a-InGaZnO4 (cooling rate 3 K/ps), O atom (bonded to 1 In and 2 Ga; to 1 In and 3 Ga without the defect; 3.46 Å from the defect) at an O vacancy (charge 0; the missing O was bonded to 3 In and 1 Zn; nearest metals In at 1.4 Å, In at 2.0 Å, In at 2.7 Å, Zn at 2.7 Å and Ga at 3.1 Å) / HSE06 on r²SCAN geometries (remark: such values missed their lab check; a learned potential made the glass; it may ionize in a larger cell) / quadrupole coupling C_Q of ¹⁷O 5.18 MHz